First-principles data

At the RPBE//r²SCAN+rVV10 level, the reaction O-SiH(NMe2)2* + tBuOH → O-SiH(NMe2)(OtBu)* + HNMe2 (co-reactant's ligand exchange; following O-H* + SiH(NMe2)3 → O-SiH(NMe2)2* + HNMe2; the grafted Si is bonded to one O of the surface) on α-cristobalite SiO2(101) at a hydroxyl coverage of 4.9 nm⁻² (one OH per silanol Si) (1.63 nm² cell) (remark: r2SCAN+rVV10 missed its lab check on barriers; a higher saddle may lie on the way) shows an E(TS) − E(adsorbed reactants) of 1.41 eV, a ΔE‡ relative to separated reactants of 1.45 eV, a ΔE‡_rev (adsorbed products → TS) of 1.54 eV and an overall barrier for reaction and desorption, taken as the largest uphill energy difference from any earlier to any later state of 1.45 eV.